* Cu<sub>2</sub>Ta [P6/mmm]: MACE-MPA-0 (machine-learned potential) elastic stiffness c44 45.51 GPa, Poisson's ratio (Voigt–Reuss–Hill average) 0.342, v<sub>L</sub> (polycrystal) 4.784 km/s, transverse elastic wave velocity in the polycrystal 2.342 km/s, elastic Debye temperature θ<sub>D</sub> 325.8 K
* Ca<sub>3</sub>S<sub>2</sub>Se [Immm]: r2SCAN+D3(BJ) reciprocal of the direction-averaged inverse hole effective mass 0.535 m₀
* AlIn<sub>2</sub>LuS<sub>2</sub>Se<sub>4</sub> [P1]: MACE-MPA-0+D3(BJ) (machine-learned potential) V/N 23.0 Å³ per atom
* MnO<sub>8</sub>Sn<sub>2</sub>Ti [Immm]: DFT (PBEsol) effective mass of electrons 0.42 m₀
* AuPt<sub>5</sub> [Cmmm]: HSE06 hybrid DFT N(E) within ~0.2 eV of E<sub>F</sub> 0.781 states/eV per atom
* AlLu<sub>2</sub>O<sub>6</sub>Sn<sub>3</sub> [C2/m]: MACE-MPA-0 (machine-learned potential) Hill-averaged shear modulus G<sub>H</sub> 50.65 GPa, E<sub>Hill</sub> 132.0 GPa, Poisson's ratio (Voigt–Reuss–Hill average) 0.303, v<sub>L</sub> (polycrystal) 4.861 km/s, transverse elastic wave velocity in the polycrystal 2.585 km/s, elastic Debye temperature θ<sub>D</sub> 347.7 K
* Nb<sub>2</sub>ScSi<sub>2</sub> [P4/mbm]: r2SCAN meta-GGA E<sub>f</sub> -0.77 eV per atom
* CuSe<sub>2</sub>Y [R-3m]: r2SCAN meta-GGA computed band-gap energy 1.85 eV